Calculated properties

crystal & functional & unrelaxed work of separation [J/m²] & spacing [Å] & work function of the contact [eV] & change of vacuum level on adding the sheet [eV] \\
\hline
monolayer α-In2Se3 (tetrahedral In down) on Pd(110) & r2SCAN+rVV10 & 1.383 & 1.941 & 4.795 & 1.224 \\